[r2SCAN+D3] Br2 La2 Rh1 (space group R-3m, rhombohedral): magnetization M = 0.00 μ_B/atom